Computed values

A substitutional O impurity at the C site (OC) in 4H-SiC (4H structure, h site of the C sublattice, defect charge +2, scattering by free carriers omitted, mean over directions) was studied in HSE06 (partly with r2SCAN force constants) + T-matrix and Boltzmann transport (remark: the same calculation in r2SCAN missed its lab check on dopants that give free carriers; the defect's scattering is probably a little low), where its lattice thermal conductivity at 300 K (1e17 defects/cm³) equals 471 W/(m K), its lattice thermal conductivity at 300 K (1e18 defects/cm³) equals 462 W/(m K), its lattice thermal conductivity at 300 K (1e19 defects/cm³) equals 407 W/(m K), its lattice thermal conductivity at 300 K (1e20 defects/cm³) equals 260 W/(m K) and its lattice thermal conductivity at 300 K (1e21 defects/cm³) equals 119 W/(m K).